Calculated properties

Crystal & System & Method & Remark & Result \\
\hline
adsorbed N$_2$O → adsorbed NO + adsorbed N on Rh(111) bearing 2.5 Me-amd ligands per nm² & 1.57 nm² cell, Me-amd: N,N'-dimethylacetamidinate & harmonic transition-state theory on RPBE//rev-vdW-DF2 & - & log10 of the backward rate constant in s⁻¹ (300 °C, per site at unit coverages) -4.9; log10 of the reaction probability per collision from the gas (300 °C, if the layer doesn't block it) -8.5 \\
reaction Mo(PhEt)2* + O* → Mo(cyclo[C(CHCH3)CHCHCHCHCH])(PhEt)* + OH* on Mo(110) & PhEt: ethylbenzene & harmonic transition-state theory on rev-vdW-DF2 & this method missed its lab check on barriers; an adsorbate's ring lies on the surface, and has nearly left its metal & log10 of the backward rate constant in s⁻¹ (300 °C, per site at unit coverages) -19.2 \\
dissociation of adsorbed Si$_3$H$_8$ into SiH$_3$SiHSiH$_3$* and H* on Si-terminated MoSi$_2$(112) (tetragonal phase) bearing 2.4 (CH$_3$)$_3$CN per nm² & slab area 1.65 × 10⁻¹⁴ cm² per cell & harmonic transition-state theory on optB88-vdW//rev-vdW-DF2 & the same calculation in rev-vdW-DF2 missed its lab check on clean surfaces' barriers; the layer rearranges into a higher form than its reference, and a lower one may exist; the barrier may be too low, as DFT didn't follow the whole path & log10 of the backward rate constant in s⁻¹ (300 °C, per site at unit coverages) -1.2 \\
dissociation of adsorbed SiH$_2$I$_2$ into SiH$_2$I* and I* on Si-terminated WSi$_2$(112) (tetragonal phase) bearing 4.8 CH$_3$ per nm² & slab area 1.24 × 10⁻¹⁴ cm² per cell & harmonic transition-state theory on RPBE//rev-vdW-DF2 & the surface itself rearranges; the barrier may be too high, as the path starts above the reactants' lowest state; the layer rearranges into a higher form than its reference, and a lower one may exist & log10 of the backward rate constant in s⁻¹ (300 °C, per site at unit coverages) 5.8 \\
the reaction O3* → O2* + O* on Ru(0001) precovered with 2.9 PF3 per nm² & 1.02 nm² cell & harmonic transition-state theory on RPBE//rev-vdW-DF2 & an adsorbed state may be short-lived; no saddle was found on the path & log10 of the backward rate constant in s⁻¹ (300 °C, per site at unit coverages) -30.5 \\
Si$_2$H$_6$* → SiH$_3$SiH$_2$* + H* on Si-terminated C54-TiSi$_2$(111) with preadsorbed C$_6$H$_6$ at 1.7 nm⁻² & slab area 1.82 × 10⁻¹⁴ cm² per cell & harmonic transition-state theory on r²SCAN+rVV10//rev-vdW-DF2 & the same calculation in rev-vdW-DF2 missed its lab check on clean surfaces' barriers & log10 of the backward rate constant in s⁻¹ (300 °C, per site at unit coverages) 9.6; log10 of the reaction probability per collision from the gas (300 °C, if the layer doesn't block it) 0.0 \\
surface dissociation step Al(CH$_3$)$_2$Cl$_2$* + * → Al(CH$_3$)$_2$Cl* + Cl* on Al/Ru-terminated RuAl(110) & - & harmonic transition-state theory on r²SCAN+rVV10//rev-vdW-DF2 & the same calculation in rev-vdW-DF2 missed its lab check on barriers; no saddle was found on the path; the slab's lower magnetic state isn't used; further bonds break past the saddle & log10 of the backward rate constant in s⁻¹ (300 °C, per site at unit coverages) 9.7 \\
N$_2$H$_4$* dissociation into NH$_2$NH* + H* on the Ir(111) surface at an acac coverage of 3.1 nm⁻² & 1.61 nm² cell, acac: acetylacetonate & harmonic transition-state theory on r²SCAN+rVV10//rev-vdW-DF2 & the same calculation in rev-vdW-DF2 missed its lab check on clean surfaces' barriers; the layer rearranges into a lower form than its reference; the layer rearranges into a higher form than its reference, and a lower one may exist; the layer has a lower arrangement that the search missed; the barrier may be too high, as the path starts above the reactants' lowest state; the search may have missed a lower arrangement of the layer & log10 of the backward rate constant in s⁻¹ (300 °C, per site at unit coverages) 8.7 \\
Si$_2$H$_6$* + Cl* → SiH$_3$SiH$_2$* + HCl* on CoSi$_2$(110) (Co/Si termination) & - & harmonic transition-state theory on RPBE//rev-vdW-DF2 & a bond is so stretched that an adsorbate may be little more than its pieces; only an estimate, as no saddle converged; a reactant or product has no intact minimum & log10 of the backward rate constant in s⁻¹ (300 °C, per site at unit coverages) 1.3 \\
surface reaction Si$_2$H$_6$* → SiH$_3$SiH$_2$* + H* on NiSi (111), Ni/Si-terminated, carrying 1.9 EtCp per nm² beforehand & slab area 1.54 × 10⁻¹⁴ cm² per cell & harmonic transition-state theory on RPBE//rev-vdW-DF2 & - & log10 of the backward rate constant in s⁻¹ (300 °C, per site at unit coverages) -0.3 \\
SiH$_2$Cl$_2$(ads) → SiH$_2$Cl(ads) + Cl(ads) on Si-terminated NiSi$_2$(111), PF$_3$-precovered at 1.7 nm⁻² & slab area 1.15 × 10⁻¹⁴ cm² per cell & harmonic transition-state theory on RPBE//rev-vdW-DF2 & an adsorbed state may be short-lived; only an estimate, as no saddle converged & log10 of the backward rate constant in s⁻¹ (300 °C, per site at unit coverages) -2.6 \\
reaction Si3H8* → SiH3SiH2* + SiH3* on Si-terminated PtSi(011) (axes b < a < c) precovered with 15.8 Si per nm² & slab area 1.58 × 10⁻¹⁴ cm² per cell & harmonic transition-state theory on r²SCAN+rVV10//rev-vdW-DF2 & the same calculation in rev-vdW-DF2 missed its lab check on clean surfaces' barriers; the surface itself rearranges; the layer rearranges into a lower form than its reference; the search may have missed a lower arrangement of the layer & log10 of the backward rate constant in s⁻¹ (300 °C, per site at unit coverages) -9.6 \\
CH$_3$CH(CH$_2$)CH$_3$ ligand loss, Al(CH$_3$CH(CH$_2$)CH$_3$)2(C5H5)(ads) → Al(CH$_3$CH(CH$_2$)CH$_3$)(C5H5)(ads) + CH$_3$CH(CH$_2$)CH$_3$(ads), on the Al-terminated NiAl(100) surface & - & harmonic transition-state theory on r²SCAN+rVV10//rev-vdW-DF2 & the same calculation in rev-vdW-DF2 missed its lab check on barriers; an adsorbate's ring lies on the surface, and has nearly left its metal & log10 of the backward rate constant in s⁻¹ (300 °C, per site at unit coverages) 2.8 \\